Simulation summary

Calculations on Pb incorporated on the Co sublattice in delafossite PtCoO2 (substituted fraction x = 1/7) with BEEF-vdW yield a density of states within about 0.4 eV of the Fermi level of 0.363 states/eV per atom.

With r²SCAN, we obtain for tetragonal Mg4IrCu3 (space group P4/mmm) a density of states within about 0.4 eV of the Fermi level of 0.360 states/eV per atom.

Calculations on a neutral Ti vacancy in TiNbSn4 (space group I4/mcm) (24-atom cell) with r²SCAN yield a density of states within about 0.4 eV of the Fermi level of 0.471 states/eV per atom.

With r²SCAN, we obtain for Mg incorporated on the Al sublattice in D03 Cu3Al (substituted fraction x = 1/8) a density of states within about 0.4 eV of the Fermi level of 0.262 states/eV per atom.

With rVV10, we obtain for trigonal ordered SnS1.25Te0.75 (space group P3m1) a density of states within about 0.4 eV of the Fermi level of 0.381 states/eV per atom.

With r²SCAN, we obtain for Al substituting for Sn (next to 6 In and 6 Sn) in In7Sn5 (space group Pmm2) (6.67% Al) a density of states within about 0.4 eV of the Fermi level of 0.454 states/eV per atom.

Calculations on orthorhombic BaSr2InGaSn2 (space group Imm2) with r²SCAN yield a density of states within about 0.4 eV of the Fermi level of 0.322 states/eV per atom and an energy of mixing from Ba3InGaSn2 and Sr3InGaSn2 in the Imm2 structure of 15.18 meV/atom.

With OFR2, we obtain for neutral C at an interstitial site in cubic RhZn7 (space group Fm-3m) (32-atom supercell) a density of states within about 0.4 eV of the Fermi level of 0.303 states/eV per atom.

With HSE06, we obtain for Pt incorporated on the Pd sublattice (site 1 of 2) in tetragonal MgPd2Cu (space group I4/mmm) (substituted fraction x = 1/16) a density of states within about 0.4 eV of the Fermi level of 0.180 states/eV per atom.

With HSE06, we obtain for O incorporated on the N sublattice in rhombohedral Ti4MoC4N (space group R-3m) (substituted fraction x = 1/4) a density of states within about 0.4 eV of the Fermi level of 0.278 states/eV per atom.

With r2SCAN+rVV10+SOC, we obtain for neutral antisite Cu on the Al sublattice in rhombohedral Pt2Cu2Al (space group R-3m) (35-atom supercell) a density of states within about 0.4 eV of the Fermi level of 0.516 states/eV per atom.

Calculations on Cr incorporated on the Mo sublattice (6-fold site) in trigonal HfMoCN (space group P31m) (doped with 16.7% chromium) with r2SCAN+rVV10 yield a density of states within about 0.4 eV of the Fermi level of 0.425 states/eV per atom.

Calculations on Ga incorporated on the W sublattice in orthorhombic HfWSi (space group Pnma) (substituted fraction x = 1/8) with r2SCAN+SOC yield a density of states within about 0.4 eV of the Fermi level of 0.367 states/eV per atom.

Calculations on tetragonal Ti4CrGa3 (space group I4/mmm) with WC yield a density of states within about 0.4 eV of the Fermi level of 0.820 states/eV per atom.

Calculations on a substitutional Pd impurity in A7 Sb (substituted fraction x = 1/32) with r²SCAN yield a density of states within about 0.4 eV of the Fermi level of 0.289 states/eV per atom.

Calculations on orthorhombic Y8O3N3 (space group C222) with TPSS yield a density of states within about 0.4 eV of the Fermi level of 0.514 states/eV per atom.

With r2SCAN+SOC, we obtain for Re incorporated on the W sublattice in hexagonal WRh3 (space group P6_3/mmc) (doped with 25% rhenium) a density of states within about 0.4 eV of the Fermi level of 0.759 states/eV per atom.

With HSE03, we obtain for P substituting for S (site 3 of 3) in TaMo3S6Se2 (space group P-6m2) (1 in 18) a density of states within about 0.4 eV of the Fermi level of 0.241 states/eV per atom.

Calculations on Zn incorporated on the Ti sublattice in cubic Laves phase TiCo2 (substituted fraction x = 1/8) with r2SCAN+rVV10 yield a density of states within about 0.4 eV of the Fermi level of 1.311 states/eV per atom.

With rVV10, we obtain for a neutral vacant Se site (site 3 of 6) in monoclinic TaMo3Se6Te2 (space group Cm) (24-atom supercell) (remark: doubtful: the average over energy may be far from the value at the Fermi level itself, and can even change the other way) a density of states within about 0.4 eV of the Fermi level of 0.283 states/eV per atom.

With HISS, we obtain for In substituting for Bi in La4GeBiTe2 (space group P2/m) (1 in 4) a density of states within about 0.4 eV of the Fermi level of 0.231 states/eV per atom.

Calculations on neutral H at an interstitial site in tetragonal Ni6In2N (space group P4/mmm) (36-atom supercell) with r²SCAN yield a density of states within about 0.4 eV of the Fermi level of 0.669 states/eV per atom.

Calculations on As incorporated on the Sn sublattice in hexagonal ZrCuSn (space group P-6m2) (substituted fraction x = 1/12) with r²SCAN yield a density of states within about 0.4 eV of the Fermi level of 0.420 states/eV per atom.

Calculations on Hf6InGaN (space group F-43m) with LDA yield a density of states within about 0.4 eV of the Fermi level of 0.771 states/eV per atom.